Simulation summary

1. P42/mnm RuO2(100) on P6/mmm HfB2(10-11): r²SCAN+rVV10 work of separation 4.07 J/m^2, minimum interfacial distance 1.43 Å, contact potential difference V_CPD 1.37 eV
2. film of P4_2/mnm MgF2 (110) on Cmc2_1 BaZnF4 (010): r²SCAN+rVV10 with HSE06 band edges barrier height for holes going from the film to the substrate -0.309 eV, barrier height for electrons going from the substrate to the film 2.16 eV
3. I4_1/amd TiO2 (101)/I4/mcm Ba3SiO5 (112) junction, lattice match 2: r²SCAN+rVV10 work of separation 0.989 J/m^2, minimum interfacial distance 1.89 Å, interfacial dipole 2.97 eV
4. P6/mmm ScB2(0001) on P21/c ZrO2(110): r²SCAN+rVV10 (remark: this method failed a lab check: work of separation) work of separation 1.97 J/m^2
5. Fm-3m PbTe(100) on P213 RuSi(100): r²SCAN+rVV10 with HSE06 band edges barrier height for holes going from the film to the substrate 0.0155 eV, barrier height for electrons going from the substrate to the film -0.296 eV
6. I4/mmm In (101)/F-43m CdSe (110) junction: r²SCAN+rVV10 minimum interfacial distance 2.76 Å, interfacial dipole -0.840 eV
7. P3121 AlPO4(0001) on P42/mnm SnO2(101): r²SCAN+rVV10 with HSE06 band edges barrier height for holes going from the film to the substrate -0.825 eV, barrier height for electrons going from the substrate to the film 4.16 eV
8. I4/mmm SnF4(001) on Fm-3m NaCl(100): r²SCAN+rVV10 with HSE06 band edges barrier height for holes going from the film to the substrate -5.27 eV, barrier height for electrons going from the substrate to the film -6.41 eV
9. F-43m ZnS (110)/Pnma YScO3 (100) junction: r²SCAN+rVV10 work of separation 1.25 J/m^2, minimum interfacial distance 1.98 Å, interfacial dipole 1.35 eV
10. film of P4_2/nmc ZrO2 (100) on I-4 Cu2ZnSnS4 (100): r²SCAN+rVV10 with HSE06 band edges barrier height for holes going from the film to the substrate -3.00 eV, barrier height for electrons going from the substrate to the film 1.36 eV
11. I4/mcm Hf2Si (101)/P-3m1 SrMg2As2 (10-11) junction: r²SCAN+rVV10 (remark: this method failed a lab check: work of separation) work of separation 1.59 J/m^2
12. bilayer GaSe (group 194): r²SCAN+rVV10 (remark: this method failed a lab check: work of separation) work of separation 0.239 J/m^2